Calculated properties

Task: estimate the a mean-field microkinetic model on r²SCAN+rVV10//rev-vdW-DF2 (worse than guessing on published processes) result for the (EtCp)Rh(COD)/NH₃ thermal ALD process for Rh on Rh(111) (doses: 10 Pa for 2 s then 100 Pa for 10 s, with 5 s purges, cod: 1,5-cyclooctadiene) (remark: this model missed its lab check; the model has no sink for the precursor's carbon, so any that stays limits growth; the slab's lower magnetic state isn't used; no growth of Rh, with solid C favoured; that may be false, as this functional puts deposition too far uphill).
Answer: net growth per cycle (GPC) of Rh at 100 °C 0.00 atoms/nm², net growth per cycle (GPC) of Rh at 200 °C 0.00 atoms/nm² and net growth per cycle (GPC) of Rh at 300 °C 0.00 atoms/nm²